formula	system	theory	remark	site-to-site standard deviation of the initial-state zinc 1s core-level shift [eV]	most negative initial-state Zn 1s XPS chemical shift from the mean binding energy [eV]	largest positive deviation of the initial-state Zn 1s core-electron binding energy (CEBE) from its mean over the atoms [eV]
amorphous In-Ga-Zn oxide (In:Ga:Zn = 2:1:3)	36 Zn atoms, defect-free, quenched sample 5	r2SCAN	not checked against measurements; a learned potential made the glass	0.31	-0.55	1.00